LaYNi2Ge4 (No. 38), +1.5% biaxial strain parallel to (001), zero out-of-plane strain by r2SCAN => average DOS within approximately ±0.2 eV of the Fermi level 0.434 states/eV per atom, energy relative to the unstrained structure 5.232 meV per atom, average in-plane stress (tensile positive) 3.083 GPa
LaPdInGa2 (No. 44) by WC => average DOS within approximately ±0.2 eV of the Fermi level 0.483 states/eV per atom
Lu3AlO6 (No. 36), +3.6% biaxial strain parallel to (100), zero out-of-plane strain by PBEsol => effective mass of electrons 0.35 m₀
Hf2VSn (No. 123) by r2SCAN => cell volume per atom 19.5 A^3/atom
AuCuFe2O4 (No. 187), +2.4% equibiaxial strain in (0001) by PBEsol+DMFT => max. long-lived d moment (PM state) 4.760 μ_B, largest equal-time local magnetic moment of any d shell 4.783 μ_B
InAsS3Se (P1) by PBEsol (remark: doubtful) => harmonic average of the effective mass of holes over crystal directions 0.957 m₀
MgSc2SiSe6 (No. 148) by r2SCAN => Debye temperature from elastic constants 291.7 K
PdCuSb4 (No. 123) by TM => average DOS within approximately ±0.2 eV of the Fermi level 0.430 states/eV per atom
MnRuRhGa (R3m) by PBEsol => cell volume per atom 13.1 A^3/atom
Ti2VSi3 (No. 38), -0.5% equibiaxial strain in (010) by PBEsol => computed band gap 0.00 eV
NbGa (No. 62) by r2SCAN => Hill shear modulus 93.83 GPa, E_VRH 237.2 GPa, polycrystalline Poisson's ratio ν (Hill average) 0.264, polycrystalline P-wave velocity 5.987 km/s, transverse sound velocity vt of the polycrystalline aggregate 3.391 km/s, Debye temperature from elastic constants 440.6 K
C22H18O2 (No. 2), at 1 GPa by SG4 => computed band gap 1.92 eV
WMo3S6Se2 (Imm2), +3.6% shear strain between [001] and [100] by rev-vdW-DF2 => harmonic average of the effective mass of holes over crystal directions 0.814 m₀, energy relative to the unstrained structure 6.141 meV per atom, shear stress 2.942 GPa
CrRu2Rh6 (C2/m) by r²SCAN+rVV10 => average DOS within approximately ±0.2 eV of the Fermi level 1.046 states/eV per atom
ZrW2MoSe3S5 (No. 6) by r²SCAN+D3(BJ) => cell volume per atom 19.9 A^3/atom
Ba3ZnTaNbO9 (No. 156) by MACE-MPA-0 (machine-learned potential) (remark: without LO-TO splitting) => highest phonon wavenumber at q = 0 (without LO–TO splitting) 758 cm⁻¹
Rb4BeAsP (No. 1) by r2SCAN => ΔEf -0.51 eV atom⁻¹
full-Heusler ZrCo2Ga by rev-vdW-DF2+SOC => average DOS within approximately ±0.2 eV of the Fermi level 0.505 states/eV per atom, largest local spin magnetic moment μ_spin 0.547 μ_B, largest magnitude of the atomic orbital moment μL 0.017 μ_B
C20H10Cl8O4 (No. 2) by LDA => harmonic average of the effective mass of holes over crystal directions 2.020 m₀
In5GaAs3Sb3 (Pmm2) by rSCAN (remark: doubtful: it includes the strain energy of another functional's geometry) => ΔEf -0.29 eV atom⁻¹
Ti5Mo4Ir (No. 123) by PBEsol => bulk modulus B 198 GPa
ordered TiPdCuGa0.5Al0.25In0.25 (No. 121) by SOGGA11 => ΔEf -0.47 eV atom⁻¹
Mo2IrO6 (No. 164), at 7.5 GPa by r²SCAN+SOC (remark: not the ground state) => average DOS within approximately ±0.2 eV of the Fermi level 0.189 states/eV per atom, largest local spin magnetic moment μ_spin 1.765 μ_B, largest magnitude of the atomic orbital moment μL 0.056 μ_B
Rh3IrAl4 (P4/mmm), at 10 GPa by LAK => cell volume per atom 13.0 A^3/atom